DFT results

Calculations on a nickel-for-gallium substitution (NiGa) in CuBe2GaS4 in I-42m with the study of a defect (r2SCAN, against HSE06's band edges) yield a ΔHf of the defect at EF = E_VBM + Eg/2 in its most favorable growth limit of -0.20 eV.
With the study of a defect (r2SCAN, against HSE06's band edges), we obtain for a sodium-for-mercury substitution (NaHg) in ordered Mg0.2Hg0.8Te in I-4 a ΔHf of the defect at EF = E_VBM + Eg/2 in its most favorable growth limit of 0.70 eV.
With the study of a defect (r2SCAN+rVV10, against HSE06's band edges), we obtain for a bromine interstitial (Br_i) in Ga4SnSb2Te in I-42m a ΔHf of the defect at EF = E_VBM + Eg/2 in its most favorable growth limit of 2.34 eV and a midgap interstitial formation energy E_form relative to the elemental phase of 1.03 eV.
Calculations on a calcium-for-lanthanum substitution (CaLa) in BaLa2O4 in Fd-3m with the study of a defect (r2SCAN, against HSE06's band edges, with one trapped carrier's self-interaction removed) yield a ΔHf of the defect at EF = E_VBM + Eg/2 in its most favorable growth limit of 0.07 eV.
With the study of a defect (r2SCAN, against HSE06's band edges, with one trapped carrier's self-interaction removed), we obtain for a phosphorus-for-sulfur substitution (PS) in 15R-zinc sulphide in R3m a ΔHf of the defect at EF = E_VBM + Eg/2 in its most favorable growth limit of 0.59 eV.
Calculations on Tl on Zn's site in HgZn2Se3 in Cc with the study of a defect (r2SCAN+rVV10, against HSE06's band edges) yield a ΔHf of the defect at EF = E_VBM + Eg/2 in its most favorable growth limit of 0.29 eV and a defect formation energy E_f (most stable site, EF at mid-gap, growth conditions favoring the defect) of 0.29 eV.
With the study of a defect (r2SCAN+rVV10, against HSE06's band edges), we obtain for a hydrogen interstitial (H_i) in Pb2Ti3O8 in C2/m a ΔHf of the defect at EF = E_VBM + Eg/2 in its most favorable growth limit of 0.61 eV.
Calculations on substitutional aluminum (AlGe) in diamond-cubic germanium in Fd-3m with the study of a defect (r2SCAN, against HSE06's band edges) yield a ΔHf of the defect at EF = E_VBM + Eg/2 in its most favorable growth limit of -0.05 eV.